LAK on r²SCAN geometries predicts that an O atom (bonded to 3 Ga; 2.98 Å from the defect) at an O vacancy (charge 0; the missing O was bonded to 1 In and 2 Ga; nearest metals Ga at 1.5 Å, Ga at 1.7 Å, In at 2.4 Å, In at 3.2 Å and Ga at 3.6 Å) in amorphous InGaZnO4 (cooled at 3 K/ps) (remark: such values missed their lab check; a learned potential made the glass) has a quadrupole coupling C_Q of ¹⁷O of 5.76 MHz.